Computed values

aqueous cleavage of the Si-O bond of Si(C3H7)(OH)2-OSiH3 (a cluster model of a low-k film or a silane's monolayer) by acid hydrolysis with H3O⁺, 3 further explicit waters, etchant at 1 mol/L, associative path by LC-ωPBE-D3(BJ)/SMD//B3LYP-D4 (remark: this method missed its lab check; probably too high, as the hydronium must stay beside the bond) -> Gibbs free energy of the reactant complex relative to the separated reactants at 25 °C 33.0 kJ/mol, free energy of the adduct intermediate relative to the isolated reactants at 25 °C 91.1 kJ/mol, ΔG_TS2 (Si-O breaking + H transfer, T = 25 °C, relative to the free reactants) 90.8 kJ/mol, relative free energy of the product complex (PC) at 25 °C, with the sum of the isolated reactants set to zero 52.6 kJ/mol
aqueous-phase Si–C scission by HF in the Si(CH₂SiH₃)F₂-CH₂SiH₃ cluster model of SiC or SiCO, 3 further explicit waters, etchant at 1 mol/L, associative path by LC-ωPBE-D3(BJ)/SMD//B3LYP-D4 (remark: this method missed its lab check) -> Gibbs free energy of the reactant complex relative to the separated reactants at 25 °C 33.6 kJ/mol, G(TS1) − G(separated reactants) for Si–F bond formation with H transfer at 25 °C 45.9 kJ/mol, free energy of the adduct intermediate relative to the isolated reactants at 25 °C 44.6 kJ/mol, G(TS2) − ΣG(isolated reactants) for Si–C breaking with 2 H transfers at 25 °C 158.2 kJ/mol, relative free energy of the product complex (PC) at 25 °C, with the sum of the isolated reactants set to zero -40.4 kJ/mol
aqueous cleavage of the Al-O bond of Al(OH)2(H2O)-OSi(OH)3 (a cluster model of a silicate of Al) by HO2⁻ (keeping its O-O bond), 3 further explicit waters, etchant at 1 mol/L, a path on which the metal first binds the new group by PBE0-D3(BJ)/SMD//B3LYP-D4 (remark: this method missed its lab check; includes the metal's uptake of water; the metal may hold too few waters; forms with a further bridge, which can be much lower, were left out) -> Gibbs free energy of the reactant complex relative to the separated reactants at 25 °C -73.5 kJ/mol, ΔG‡(TS1) relative to separated reactants (Al–O formation + 2 H transfers, 25 °C) -13.2 kJ/mol, ΔG for forming the first intermediate, with the bond unbroken and a new non-water ligand on the metal, from the separate reactants at 25 °C -65.7 kJ/mol, Gibbs free energy change from the isolated reactants to the second transition state (involving 2 H transfers) at 25 °C -5.4 kJ/mol, Gibbs energy of the 2nd intermediate with respect to the infinitely separated reactants at 25 °C (bond retained, new group other than water coordinated to the metal) -19.3 kJ/mol, ΔG(TS3, Al–O cleavage) vs. separated reactants at 25 °C -15.0 kJ/mol
wet-chemical oxidation of the Si-H bond in SiH₃-H with an aqueous H₂O₂ solution, 3 further explicit waters, etchant at 1 mol/L, one-step oxidation by PBE0-D3(BJ)/SMD//B3LYP-D4 (remark: this method missed its lab check) -> Gibbs free energy of the reactant complex relative to the separated reactants at 25 °C 23.6 kJ/mol, Gibbs energy at 25 °C of the activated complex (forming Si···O and H···O, breaking Si···H and O···O) minus that of the isolated reactants 127.7 kJ/mol, relative free energy of the product complex (PC) at 25 °C, with the sum of the isolated reactants set to zero -400.1 kJ/mol
cleavage of the Si–C bond by HF in water for the Si(NH₂)₃-CH₂SiH₃ cluster model of SiCN, 3 further explicit waters, etchant at 1 mol/L, associative path by LC-ωPBE-D3(BJ)/SMD//B3LYP-D4 (remark: this method missed its lab check) -> Gibbs free energy of the reactant complex relative to the separated reactants at 25 °C -10.3 kJ/mol, ΔG‡(TS1) vs. separated reactants (Si–F formation, 25 °C) 6.1 kJ/mol, ΔG for forming the first intermediate, an adduct, from the separate reactants at 25 °C -43.4 kJ/mol, Gibbs free energy ΔG at 25 °C of the second transition state, in which the Si–O bond forms and hydrogen is transferred, referenced to infinitely separated reactants 36.5 kJ/mol, Gibbs free energy change from the separated reactants to the second intermediate, an adduct, at 25 °C -42.8 kJ/mol, Gibbs energy of the third transition state relative to the separated reactants (Si-C breaks and H transfer, 25 °C) 81.0 kJ/mol
reaction in which the OH⁻ anion, accompanied by the N(CH₃)₄⁺ cation, splits the Si–O bond of Si(CH₃)₃–OSiH₃ (a cluster model of a low-permittivity organosilicate) in water, 3 further explicit waters, etchant at 1 mol/L, its parts already together, associative path by LC-ωPBE-D3(BJ)/SMD//B3LYP-D4 (remark: this method missed its lab check) -> Gibbs free energy of the reactant complex relative to the separated reactants at 25 °C 24.0 kJ/mol, ΔG‡(TS1) vs. separated reactants (Si–O formation, 25 °C) 75.2 kJ/mol, free energy of the adduct intermediate relative to the isolated reactants at 25 °C 55.7 kJ/mol, ΔG(isolated reactants → transition state 2) for cleavage of the Si–O bond at 25 °C 64.1 kJ/mol, relative free energy of the product complex (PC) at 25 °C, with the sum of the isolated reactants set to zero -3.9 kJ/mol
the aqueous cleavage of the Si-O bond of SiF2-O in the ring SiF2O(SiH2O)2 (a cluster model of strained SiO2) by HF2⁻, 3 further explicit waters, etchant at 1 mol/L, associative path by LC-ωPBE-D3(BJ)/SMD//B3LYP-D4 (remark: this method missed its lab check) -> Gibbs free energy of the reactant complex relative to the separated reactants at 25 °C 21.9 kJ/mol, ΔG‡(TS1) vs. separated reactants (Si–F formation, 25 °C) 25.8 kJ/mol, ΔG for forming the first intermediate, an adduct, from the separate reactants at 25 °C 10.5 kJ/mol, Gibbs free energy ΔG at 25 °C of the second transition state, in which the Si–O bond forms and hydrogen is transferred, referenced to infinitely separated reactants 22.9 kJ/mol, Gibbs free energy change from the separated reactants to the second intermediate, an adduct, at 25 °C 4.2 kJ/mol, Gibbs energy ΔG of transition state 3 (involving 2 hydrogen transfers) at 25 °C referenced to the reactants at infinite separation 13.3 kJ/mol
reaction Si(OH)₃-OZr(OH)₃ + HF₂⁻ (aqueous Si–O cleavage, Zr silicate cluster model), 3 further explicit waters, etchant at 1 mol/L, associative path by ωB97M-V/C-PCM//B3LYP-D4 (remark: this method missed its lab check; includes the metal's uptake of water; the metal may hold too few waters; forms with a further bridge, which can be much lower, were left out) -> Gibbs free energy of the reactant complex relative to the separated reactants at 25 °C -64.6 kJ/mol, ΔG‡(TS1) vs. separated reactants (Si–F formation, 25 °C) -33.5 kJ/mol, ΔG for forming the first intermediate, an adduct, from the separate reactants at 25 °C -44.3 kJ/mol, Gibbs free energy of the second transition state (H transfer) relative to the separated reactants at 25 °C -21.0 kJ/mol, Gibbs free energy change from the separated reactants to the second intermediate, an adduct, at 25 °C -42.2 kJ/mol, ΔG(TS3, Si–O cleavage) vs. separated reactants at 25 °C -39.7 kJ/mol